Computed values

crystal; space group; system; measured; method; remark; result
MgCu2ZnO4; Pmmm; -; -; DFT (PBEsol); -; formation energy -1.28 eV/atom
HfSeTe; P3m1; nanosheet, 3-layer stack; -; vdW-DF-cx; -; density of states within about 0.2 eV of the Fermi level 0.197 states/eV per atom
germanium; R-3m; neutral V_Ge, 32-atom supercell at +1.6% equibiaxial strain parallel to (111), pure elements as reservoirs; Ge (diamond cubic, Fd-3m): vacancy formation energy 2 eV (approximate, charged vacancies, quenching); rev-vdW-DF2; -; formation energy 2.38 eV
CsCl-type CaTl; -; Hf_Ca, 6.25% Hf-doped; -; r2SCAN+D3(BJ); -; density of states within about 0.4 eV of the Fermi level 0.478 states/eV per atom
NaAgPtH4; I-4m2; -; -; DFT-LDA; -; volume 10.7 Å³/atom
CdCl2-type nickel dichloride; -; nanosheet, 2-layer stack; -; rev-vdW-DF2; -; ionization energy 6.64 eV
HfZrTi₂O₈; I-4; -; -; SevenNet-0+D3(BJ) (machine-learned potential); -; volume 10.7 Å³/atom
SnGe3; P3m1; -; -; DFT-LDA; -; volume 24.5 Å³/atom
ZrNiGe₂; Pmn2₁; (1 0 0)-oriented surface, 7.8 Å thick layer; -; RPBE; doubtful: it includes the strain energy of another functional's geometry; surface energy 0.91 J/m2
ZrIn₃N₄; Pm-3m; -; -; PET-MAD-S 1.6 (machine-learned potential); -; "shear modulus (Hill average) 107.7 GPa; Young's modulus (Hill average) 270.7 GPa; highest zone-centre vibration of the computed cell 456.4 cm⁻¹; energy of mixing from InN and ZrN in the Fm-3m structure 95.85 meV/atom; Poisson's ratio (Hill average) 0.257; longitudinal speed of sound in a polycrystal 6.375 km/s"
K₃ClI₂; P-3m1; Te_I, 1 of 8 replaced; -; HSE06 hybrid DFT; -; "net spin moment of the cell 1 μB; largest spin moment on one atom 0.477 μB"
WMo2VS8; Cm; neutral Mo vacancy (site 1 of 2), 24-atom cell; -; PBE+D3(BJ); -; "mean outward shift of the defect site's first shell of neighbours 0.031 Å; largest shift of a host atom 0.072 Å"
B2 PtAl; Pm-3m; (110) surface, 13.0 Å film; -; DFT (PBEsol); -; surface energy 1.18 J/m2
PtCoO2; R-3m; (11-20) surface, 4.2 Å film; -; DFT (PBEsol); -; surface energy 1.92 J/m2
TiMn₂B₆; R-3m; -; -; DFT (PBE); -; "density 5.164 g/cm³; mean distance to the nearest neighbour 1.916 Å; lattice constant a 5.188 Å; lattice constant c 9.213 Å; mean distance from Mn to its 12 nearest neighbours 2.311 Å; mean distance from Ti to its 12 nearest neighbours 2.316 Å"
MoW₃P₄Br₄; -; nanosheet; -; HSE06 hybrid DFT; doubtful; ionization energy 3.60 eV
magnesium selenide; -; (11-20)-oriented slab, about 8 Å thick, with sulfur in place of the outermost selenium; -; r2SCAN meta-GGA; -; "mean distance to the nearest neighbour 2.421 Å; height between the outermost atoms 6.222 Å; distance from a replaced site to the nearest atom of the rest of the film 2.366 Å"
Zn2STe; R3m; (11-20) surface, 4.1 Å film; -; HSE06@PBE; -; theoretical smallest direct gap 3.524 eV
CoNiSi₄; P4/mmm; neutral Si_Co, -1% biaxial strain in the (001) plane, 24-atom supercell; -; DFT (PBEsol); -; density of states within about 0.4 eV of the Fermi level 0.263 states/eV per atom
Cd₃SSeTe; Imm2; (1 0 0)-oriented surface, 8.9 Å thick layer; -; DFT (PBEsol); -; ionization energy 5.47 eV
Sc₂In₂AlN₅; Imm2; (0 1 0)-oriented surface, 6.9 Å thick layer; -; DFT (PBE); -; ionization energy 4.15 eV
GeSi2N4; Pm; -; -; HSE06@PBE; -; "theoretical widest gap near the Fermi level 5.010 eV; theoretical gap between filled and empty levels 5.010 eV"
FeB-type TiSi; Pnma; (001) surface, 9.9 Å film; -; DFT-LDA; -; work function 4.31 eV
TiSn₂S₆; P-3m1; Ta_Ti, 1 of 4 replaced; -; LAK; doubtful; net spin moment of the cell 1 μB